DFT results

In2 Rh1 Y1 in Cmcm by HISS -> calculated band gap 0.00 eV